Calculated properties

Task: estimate the r2SCAN result for the N$_{i}$–H$_{i}$ center in 4H-CSi (in its lowest form at each charge) (remark: not checked against measurements).
Answer: donor level (+/0) above E$_v$ 0.26 eV, ∂(ε(+1/0) − E$_{VBM}$)/∂P 4 meV/GPa and pressure coefficient of the depth of the (+1/0) charge transition level below the conduction band edge -2 meV/GPa

Q: What does r2SCAN give for a Ga atom (with a share of the trapped electrons; neighbours O at 1.84, 1.88 and 1.96 Å; nearest metal Zn at 2.66 Å; 1.52 Å from the defect) at an O vacancy (charge 0; the missing O was bonded to 1 In, 1 Ga and 2 Zn; nearest metals Ga at 1.5 Å, Zn at 1.7 Å, In at 2.3 Å, Zn at 2.6 Å and Zn at 3.3 Å) in a-InGaZnO$_4$ (remark: a learned potential made the glass)?
A: The increase in s-electron count within the atomic sphere relative to the same atom without the defect is 0.08.

Task: estimate the r2SCAN+rVV10 result for the reaction O-H* + MoO2Cl2 → O-MoO2Cl* + HCl (first ligand exchange) on anatase TiO$_2$(001) with a terminal hydroxyl coverage of 4.7 OH/nm² (1.28 nm² cell) (remark: this method missed its lab check on barriers).
Answer: TS energy vs. separated reactants -0.41 eV and barrier for the back reaction of the adsorbed products 0.21 eV

Task: estimate the r2SCAN result for a Ga atom (bonded to 6 O; 3.96 Å from the defect) at an O vacancy (charge 0; the missing O was bonded to 1 In and 2 Ga; nearest metals Ga at 1.2 Å, In at 1.9 Å, Ga at 2.1 Å, Ga at 3.3 Å and Zn at 3.4 Å) in a-InGaZnO (In:Ga:Zn = 2:1:2) (remark: such values missed their lab check; a learned potential made the glass; it may ionize in a larger cell).
Answer: ⁷¹Ga quadrupolar coupling constant C_Q 12.2 MHz and η (EFG) 0.20